DFT results

1. Y2Sc2O4(OH)2Se (P6_3/mmc): vdW-DF-cx crystal density 4.55 g cm⁻³, decomposition energy ΔEd (compound minus competing phases) 64 meV atom⁻¹
2. Li3Fe4Ir8Si(110) slab (Pm-3m): DFT (r2SCAN) surface energy per unit area 2.37 J m-2
3. Cs2PdSi5Se4S8(100) slab (I4/mcm): DFT (r2SCAN) surface energy per unit area 0.07 J m-2
4. LaYTiO5 (P21/m): DFT (r2SCAN) E_f -3.70 eV per atom
5. NiCu12Ga3 (Im-3m): DFT (r2SCAN) bulk modulus K 155 GPa
6. BaTeSe3 (Pnma): hybrid DFT (HSE06) calculated band gap 0.00 eV
7. LuBiO4 (P4/nbm): r2SCAN+rVV10 E_f -2.26 eV per atom
8. ThMo6As2Te6 (R-3): DFT (r2SCAN) bulk modulus K 75 GPa
9. pyrite-type CdS2: r2SCAN+rVV10 shear modulus 28 GPa, Young's modulus E 73 GPa
10. Hf12Re5Os4Au5 (C2/m): DFT (r2SCAN) calculated band gap 0.00 eV
11. CuZn4S4F (P213): DFT (r2SCAN) crystal density 4.15 g cm⁻³, decomposition energy ΔEd (compound minus competing phases) 95 meV atom⁻¹, cohesive energy 3.26 eV per atom
12. BiMn3(IO3)(SeO3)7 (P1): hybrid DFT (HSE06) (remark: the magnetic order is undecided) largest local moment 2.61 μB, magnetization 0.06 T
13. Hf12TlPbGe4C6 (Amm2), no spin: DFT (r2SCAN) crystal density 12.22 g cm⁻³, cohesive energy 6.74 eV per atom, density of states at the Fermi level 0.33 per eV per atom
14. Ti2Al4C5 (R-3m): DFT (r2SCAN) E_f -0.42 eV per atom
15. Co7AuAs16O48 (C2/m): r2SCAN+U (remark: the magnetic order is undecided) net magnetization 0.03 μB per atom
16. In2GaAlP4 (I-4): r2SCAN+rVV10 crystal density 4.12 g cm⁻³, decomposition energy ΔEd (compound minus competing phases) 6 meV atom⁻¹, cohesive energy 3.76 eV per atom
17. Mg2Zr6N9 (Cmcm): DFT (r2SCAN) E_f -1.73 eV per atom
18. Zr3Te2 (I4/mmm): rev-vdW-DF2 net magnetization 0.00 μB per atom
19. CuGaCOCl4 (P-1), (021) surface: r2SCAN+rVV10 (remark: perhaps lowered by a distortion) surface energy per unit area 0.12 J m-2
20. LiNiAlBr6 (C2), neutral Al vacancy, Al-rich: DFT (r2SCAN) formation enthalpy 6.95 eV
21. NiTe3 (P-3m1): r2SCAN+rVV10 decomposition energy ΔEd (compound minus competing phases) 78 meV atom⁻¹, density of states at the Fermi level 0.43 per eV per atom
22. Zn4InAsSe4 (R3m): hybrid DFT (HSE06) calculated band gap 1.13 eV
23. AlMoO5 (C2/c): r2SCAN+U net magnetization 0.00 μB per atom
24. Hf7TiO16 (P-1): DFT (r2SCAN) net magnetization 0.00 μB per atom